V6Ga2C (I4/mmm), -0.75% biaxial strain in the (100) plane
functional: PET-MAD-S 1.6 (machine-learned potential)
V/N: 13 Å³/atom